Crystal	Symmetry	Case	Method	Remark	Result
(101) surface of α-cristobalite SiO2 with a single-silanol density of 4.9 nm⁻²	-	etch step (*NH)SiF2(CH3) + H2O(g) → *NH2 + SiF2(CH3)(OH)(g) (H2O breaking the last Si-N back bond), 1.63 nm² surface cell	r2SCAN+rVV10	-	calculated E_gap (thin slab, incl. surface states, before reaction) 6.02 eV; calculated gap between the highest occupied and lowest unoccupied levels of the thin slab at the TS, including surface states 6.35 eV; calculated post-step slab gap (thin slab, incl. surface states, free of gaseous products) 6.04 eV
La on W's site in amorphous W4N	-	mean over sites	PBEsol on r2SCAN geometries	not checked against measurements; a learned potential made the glass	substitution energy relative to bulk La and bulk W 2.52 eV
HfO2	Pca21	C on O's site next to Zr on Hf's site, charge -1, spin 1/2, on the O site with 4 Hf at a mean 2.18 Å, about C1 symmetry, nucleus: Hf with 6 O at 2.08 to 2.31 Å and 1 C at 2.22 Å, 2.22 Å from the atom with the most spin	HSE	this charge is never the stable one; the electron may be partly the host's own	N↑ − N↓ in the atom's Voronoi cell 0.041 electrons; atomic s spin population ρs (PAW sphere) 0.002 electrons; PAW-sphere p spin population of the atom 0.006 electrons; d contribution to the site's PAW-sphere spin magnetisation 0.029 electrons
reaction MoH2Cp2(g) + 1/3 NH3(g) → Mo(s) + 1/4 CH2CHCCH(g) + 3 CH3CCH(g) + 1/6 N2(g)	-	-	rev-vdW-DF2	this method missed its lab check, putting depositions too far uphill	reaction energy from total electronic energies 4.72 eV; reaction free energy ΔG(T = 200 °C, pi = 1 bar for each gas) 2.54 eV; reaction free energy ΔG(T = 300 °C, pi = 1 bar for each gas) 2.10 eV; reaction free energy ΔG(T = 400 °C, pi = 1 bar for each gas) 1.67 eV
amorphous Si2N2O with 1.7 NH2, 3.4 OH and 3.4 NH per nm²	-	recoil ejection of H from the surface, 5.65 eV primary knock-on atom H in the topmost position, 1 H–N bond to the slab, directed along the normal toward vacuum, 1.18 nm² cell, 0 K, one simulation	r2SCAN molecular dynamics	a learned potential made the glass	ΔE_pot at 1.74 fs 1.83 eV; ΔE_pot at 4.13 fs 4.05 eV; ΔE_pot at 8.95 fs 4.96 eV; ΔE_pot at 16.71 fs 5.17 eV; ΔE_pot at 24.72 fs 5.12 eV; ΔE_pot at 31.74 fs 5.05 eV
fifth transition state in the aqueous cleavage of the Si-N bond of Si(NHSiH3)F2-NHSiH3 (a cluster model of silicon nitride) by two HF	-	3 further explicit waters, etchant at 1 mol/L, its parts already together, associative path; at this point: 2 H transfers	ωB97M-V/SMD//B3LYP-D4	-	WBI(Si–N_leaving) 0.46; IAO net charge q(Si) of the central atom 1.91 e; leaving N atom charge (IAO) -0.92 e
second intermediate in the aqueous cleavage of the Si-O bond of Si(OSiH3)2Cl-OSiH3 (a cluster model of SiO2) by water (helped by H3PO4)	-	3 further explicit waters, etchant at 1 mol/L, associative path; at this point: adduct	ωB97M-V/SMD//B3LYP-D4	-	WBI(Si–O_leaving) 0.41; leaving O atom charge (IAO) -0.84 e
single Ti_N substitution 2.1 Å below the (100) surface of TiN	-	Ti moves off-site on relaxation	r2SCAN+rVV10 on rescaled rev-vdW-DF2 geometries	the same calculation in rev-vdW-DF2 missed its lab check on pure metals; metastable, as a structure with a displaced host atom lies over 1 eV lower; reference state: run without spin, though it may be magnetic	segregation energy relative to the equivalent site 4.3 Å below the surface (negative if this site is favored) 0.26 eV
uncovered (111) face of rhodium	-	surface Rh atom (bonded to 9 Rh, and to Br of the adsorbate; 0.1 Å above the adsorbate-free surface's top heavy atom; one of 3 alike) beside intact adsorbed SiBr4, adsorption density 1.01 nm⁻²	r2SCAN ΔSCF on r2SCAN+rVV10 geometries	its lab check passed, but had no case like this; at best metastable, as a reacted form is lower	Rh 3d5/2 BE (vs. EF, one-point calibration to experiment) 306.85 eV; Rh 3d5/2 BE shift from the substrate signal -0.37 eV; initial-state term of ΔEB(Rh 3d5/2) relative to the substrate line -0.43 eV; Rh 3d5/2 final-state shift vs. the substrate line 0.06 eV
isolated slab with 6 metal-atom layers built from bulk ferroelectric Pca21 ZrO2 in the (001) orientation	-	polar axis c, 1×2 cell, with 2 × (OH⁻ added on the positive face and H⁺ added on the negative face), doped with 1 N for O and 1 F for O per 53 Å² cell, dopants in the middle layers	r2SCAN+rVV10	not checked against measurements	smallest F-to-N distance r_min 3.34 angstrom; mean bond-vector change far from the dopant atoms 0.03 angstrom
4H-carborundum	#186	Cl–F complex (Cl_{C}–F_{i}), hexagonal C site, spin moment 0 μB in charge state 0 and 1 μB in charge state -1, metastable in charge state 0	HISS + one-dimensional multiphonon theory with HSE06 coupling	a lower electronic state was found; such values missed their lab check badly, and real capture can be far faster	direct multiphonon-emission cross section for conduction-band electron capture at 300 K, q = 0 1.1e-15 cm²
outward diffusion of Cl at the Co/Si-terminated CoSi2(110) surface	-	1.2 Cl atoms/nm², from its most stable site 2.15 to 4.3 Å deep to that up to 2.15 Å deep	RPBE on rescaled rev-vdW-DF2 geometries	not checked against measurements; metastable, as a structure with a displaced host atom lies over 1 eV lower; a lower route may have been missed; the saddle leads to a state with a displaced host atom; not the effective barrier, as the route passes a lower minimum that would trap the atom	energy of the saddle point relative to the starting site, without zero-point energy 0.54 eV
amorphous Ga-Zn oxide (Ga:Zn = 1:2)	-	Zn atom (bonded to 4 O at 1.96 to 2.07 Å), defect-free, quenched sample 7	HSE06 on r2SCAN geometries	such values missed their lab check; a learned potential made the glass	⁶⁷Zn quadrupole coupling constant (C_Q) 20.7 MHz
the reaction N2H4* → 2 NH2* on Ru(10-15) precovered with 5.9 C2H5 per nm²	-	1.35 nm² cell	r2SCAN+rVV10//rev-vdW-DF2	not checked against measurements; the layer has a lower arrangement that the search missed; the search may have missed a lower arrangement of the layer	ΔE_rxn (species adsorbed separately) -2.40 eV
SiHOC(CF3)(CHC(CF3)(O))* → hfac* + SiH* on Ir(100)	-	hfac: hexafluoroacetylacetonate	RPBE//rev-vdW-DF2	not checked against measurements	ΔE_rxn (species adsorbed separately) -0.76 eV
orthorhombic titanium monosilicide (TiSi)	#62	Li at an interstitial site (Li_{i})	optB86b-vdW on r2SCAN geometries	not checked against measurements	E_sol(Li) vs. bulk Li 2.65 eV
Zn2SiO4 (amorphous)	-	reaction Si-O + NH3 → Si-NH2 + H-O of one molecule with one Si-O bond, one low-TS site: 1.6 Å Si–O bond, target Si with 4 O nearest neighbours, departing O with 1 Si and 1 Zn nearest neighbours at an angle of 109° to the bond, at the saddle point	r2SCAN+rVV10	a learned potential made the glass; other bonds change too; leaves out any barrier to the bond's final parting	Bader atomic charge Q of the attacked silicon centre 3.20 e; net atomic charge of the leaving O from Bader analysis -1.47 e; AIM charge on the nitrogen atom from the reactant molecule -1.36 e; Bader charge on the transferred H atom 0.67 e
c-elemental silicon	-	Ga–In complex (GaSi–InSi), total spin moment of 0 μB in the 0 charge state and 1 μB in the -1 charge state	HSE	such energies were too low in their lab check	Eem^vert (e⁻ capture, initial q = 0) 0.23 eV; vertical photoionization energy for electron emission from charge state -1 0.67 eV; vertical luminescence energy for valence-band hole capture, initial defect charge -1 0.47 eV; vertical hole photoionization energy of the defect in charge state 0 0.91 eV
V_Al–H complex near the a-Al2O3/a-InGaZnO4 interface	-	distance from interface 1 into the amorphous Al2O3: 1.8 Å	r²SCAN	one site in one model; shallow levels aren't counted; the passivant doesn't stay bonded at the defect; its depth differs with its charge	preferred charge state for a Fermi level at the valence band top of amorphous InGaZnO4 0.00 e; most stable charge state when EF lies at the CBM of a-InGaZnO4 -2 e
wurtzite aluminium nitride	-	Li–vacancy complex (LiAl–VN), charge +2, spin 1/2, about Cs symmetry, nucleus: N with 3 Al at 1.88 to 1.90 Å and 1 Li at 2.20 Å, with the most spin	HSE	-	PAW-sphere p spin population of the atom 0.467 electrons
amorphous InGaZnO4 with 6.9 OH per nm²	-	band of the umbrella of CH3 bonded to C (3 modes per cell) at the reacting site before the step O-SiH2(NHtBu)* + H2O → O-SiH2(OH)* + tBuNH2 (earlier: SiH2(NHtBu)2 binds at O-H and loses NHtBu as tBuNH2), 1.2 nm² cell	rev-vdW-DF2	not checked against measurements; one small patch, and a learned potential made the glass	integrated IR absorption intensity per cell, polarised along the surface normal 11 km/mol
uncoated rutile-phase GeO2(110)	-	ordered monolayer of the carboxylic acid C13H26O2 (R-COOH → RCOO* + H*, R = dodecyl, H* on a surface anion), surface density 3.74 molecules per nm², 2 in each cell	BEEF-vdW on rev-vdW-DF2 geometries	this kind of calculation missed its lab check; sensitive to the slab's thickness; such changes were mostly too negative	work function shift relative to the uncoated surface, from the vacuum potential step in the absence of band bending -2.43 eV
amorphous In-Zn mixed oxide with a molar In-to-Zn ratio of 2:1	-	Zn atom (bonded to 4 O; 2.52 Å from the defect) at interstitial H (charge -1; as H on metal; nearest metals In at 1.9 Å, In at 2.0 Å, Zn at 2.5 Å, Zn at 2.8 Å and In at 3.0 Å)	HSE06 on r2SCAN geometries	such values missed their lab check; a learned potential made the glass; usually not the lowest form at this charge; the sign means little, as η is near 1	⁶⁷Zn quadrupole coupling constant (C_Q) -18.2 MHz
wurtzite gallium mononitride	-	Fe–Li complex (FeGa–LiGa), charge state -1, S = 3, approximately Cs symmetry	r2SCAN on HSE06 geometries	a state with opposed spins is lower; not HSE06's ground state	total spin population on the Fe atoms 3.97 electrons; total spin population on the Ga atoms 0.11 electrons; total spin population on the Li atoms 0.03 electrons; total spin population on the N atoms 1.89 electrons